DFT results

r2SCAN meta-GGA predicts that InGa4As5 (No. 160) has a lowest zone-center optical phonon frequency (negative if imaginary) of 39.31 cm^-1, a Tr(κL)/3 at 300 K of 21.18 W/mK, a κL perpendicular to c at 300 K of 24.45 W/mK, a lattice contribution to the c-axis thermal conductivity at 300 K of 14.62 W/mK and an average κL at 300 K (isotopically pure) of 21.49 W/mK. HSE06 hybrid DFT predicts that Al5Sn (Cmmm) has a lowest zone-center optical phonon frequency (negative if imaginary) of 41.11 cm^-1. DFT (PBEsol) gives LaAgAlSi2 (No. 107) an average volume per atom of 20 Å3/atom. HISS gives InGa2P3 (Pmm2) (on the lattice of InGa2As3) a theoretical minimum direct band gap of 1.610 eV. DFT-LDA predicts that RbLaSe2 (P-3m1) has a me* of 0.77 mₑ. LAK predicts that ScAuO2 (No. 194) (+0.5% biaxial strain in the (0001) plane) (remark: doubtful) has a me* of 0.65 mₑ. HSE06 hybrid DFT predicts that ZrTiTa2Si2 (No. 99) has a theoretical electronic band gap of 0.0 eV. DFT (PBEsol) gives ScV3N4 (No. 65) an average volume per atom of 9 Å3/atom.